{"compound": "carborundum", "space_group": "No. 186", "system": "(0001) stacking fault (1,2), 4H polytype, stacking in Zhdanov notation, counted towards the silicon face", "method": "LDA on r²SCAN geometries", "change in electron potential energy across the fault in the direction of the cation face [eV]": 0.060}
{"compound": "zinc telluride", "space_group": "No. 216", "system": "extrinsic SF on (111)", "method": "PBEsol on r²SCAN geometries", "change in electron potential energy across the fault in the direction of the cation face [eV]": -0.021}
{"compound": "CdS", "space_group": "F-43m", "system": "extrinsic stacking fault on (111)", "method": "HSE06 on r²SCAN geometries", "change in electron potential energy across the fault in the direction of the cation face [eV]": 0.078}
{"compound": "GaP", "space_group": "P63mc", "system": "I2 stacking fault on (0001)", "method": "HSE06 on r²SCAN geometries", "change in electron potential energy across the fault in the direction of the cation face [eV]": -0.001}